compound, symmetry, system, method, result, experiment
Co₂B, I4/mcm, -, PBEsol, lattice parameter a 4.904 angstrom; lattice constant c 4.191 angstrom; density ρ 8.481 g/cm^3; mean nearest-neighbor separation 2.102 angstrom; shortest interatomic distance 2.096 angstrom, "a = 5.006, c = 4.212 Å (tetragonal), density 8100 kg/m³"
ReO3-type ScF₃, -, "neutral interstitial hydrogen (Hᵢ), 32-atom supercell", vdW-DF-cx, computed largest spacing between adjacent energy levels near the Fermi level 3.977 eV; computed energy gap between occupied and unoccupied states 3.977 eV, -
(010) CdBiO₂Br surface, P2₁/m, 6.3 Å thick film, PBEsol, surface energy per unit area 0.50 J/m2, -
Ta₅Nb₂C₇, C2/m, -, PBE, N(E) within ~0.4 eV of EF 0.327 states/eV per atom, -